DFT results

Formula & Space group & System & Theory & Work function [eV] \\
\hline
Rb2PtTe2 & Immm & (100) surface, 8.0 Å film & r²SCAN & 3.3 \\